Computed values

In2ScTe2S2 in No. 8; TM (remark: doubtful: it includes the strain energy of another functional's geometry); formation energy: -0.80 eV per atom
Sn2KCsO3 in No. 5; MACE-MPA-0 (machine-learned potential); formation energy: -1.55 eV per atom